Computed values

Crystal & Functional & Remark & Result \\
\hline
P-3m1 TiTe2(0001) on R-3 NaBiO3(0001) & r2SCAN+rVV10 & this method failed a lab check: work of separation & separation work 0.263 J/m^2 \\
tetragonal BaAl$_2$Te$_4$(100) on a cubic KCl(100) substrate & r2SCAN+rVV10 & - & separation work 0.171 J/m^2; shortest interatomic distance across the interface 3.15 Å; interfacial dipole energy 0.941 eV \\
cubic LaS(100) on a tetragonal Mo$_2$N(100) substrate, lattice match 2 & r2SCAN+rVV10 & - & separation work 1.67 J/m^2; shortest interatomic distance across the interface 2.62 Å; junction contact potential -1.93 eV \\
hexagonal GaS(0001) on an α-GaGeTe(0001) substrate & r2SCAN+rVV10 & - & separation work 0.203 J/m^2; shortest interatomic distance across the interface 3.77 Å; interfacial dipole energy -0.00944 eV \\
tetragonal LaOBr(001) on a cubic BaZrO$_3$(100) substrate & r2SCAN+rVV10 & - & separation work 0.488 J/m^2; shortest interatomic distance across the interface 2.98 Å; interfacial dipole energy -0.628 eV \\
tetragonal BaTiO$_3$(100) on a cubic CdS(110) substrate & r2SCAN+rVV10 & - & separation work 0.749 J/m^2; shortest interatomic distance across the interface 2.39 Å; interfacial dipole energy -0.663 eV \\
I4/mmm In(001) on Pmc21 AlInN2(010) [wurtzite (10-10)] & r2SCAN+rVV10 & this method failed a lab check: work of separation & separation work 1.63 J/m^2 \\
bct In(110) on a trigonal Rb$_2$PtC$_2$(10-10) substrate & r2SCAN+rVV10 & this method failed a lab check: work of separation & separation work 0.513 J/m^2 \\